* polar orthorhombic (Pca21) HfO2 with Sc on 6.25% of the cation sites and compensating vacancies on 1.56% of the O sites, (001) film at -3% biaxial strain, one quasi-random Hf30Sc2O63 cell: r²SCAN+rVV10 (remark: not checked against measurements) theoretical band gap (counting any defect levels) 3.8 eV
* t-Hf₀.₅Zr₀.₅O₂:Yb (P42/nmc) with 6.25% Yb on the cation sublattice and 1.56% charge-compensating V_O on the O sublattice, zero pressure, one Hf₁₅Zr₁₅Yb₂O₆₃ SQS: HSE06 (remark: not checked against measurements; 4f levels left out) theoretical band gap (counting any defect levels) 5.8 eV
* tetragonal P42/nmc phase of HfO₂ with Sc on 6.25% of the cation sublattice, 1.56% of O sites vacant for charge compensation and a further 3.12% vacant without compensation, zero pressure, one Hf₃₀Sc₂O₆₁ SQS: HSE06 (remark: not checked against measurements; the tetragonal cell is distorted, and is tetragonal only on average) theoretical band gap (counting any defect levels) 2.1 eV
* rock salt GaN with Sc on 33.3% of the cation sites, stress-free, one quasi-random Ga32Sc16N48 cell: HSE06 on r²SCAN+rVV10 geometries (remark: this method missed its lab check) theoretical band gap (counting any defect levels) 3.0 eV